Computed values

r2SCAN meta-GGA run on Co4BaN2 in Cmmm, orthorhombic (remark: the magnetic order is undecided) finished: total magnetic moment per atom = 0.00 μB per atom
r²SCAN+U run on TiMn2O5 in Cc, monoclinic finished: K0 = 182 GPa
r2SCAN meta-GGA run on Hf2Nb3S2 in I4/mmm finished: cell volume per atom = 18.2 Å³/atom
r2SCAN meta-GGA run on cubic CaSiO3 perovskite in Pm-3m, cubic finished: crystallographic density Dx = 4.24 g/cm³, crystal binding energy relative to isolated atoms = 6.14 eV/atom [lab value: density = 4.23 g/cm³ (perovskite, 298 K)]
r²SCAN+rVV10 run on Mg3Y2P4 in P2/m, monoclinic finished: cell volume per atom = 21.1 Å³/atom
r2SCAN meta-GGA run on Ti2RhCu2Ge2Si2 in Pnma finished: total magnetic moment per atom = 0.00 μB per atom
HSE06 hybrid DFT run on Mg19SbC2ON7S2 in P63/mmc finished: calculated minimum direct energy gap = 1.53 eV
r²SCAN+rVV10 run on HfInSbS5 in Cm, monoclinic finished: E_f = -0.94 eV/atom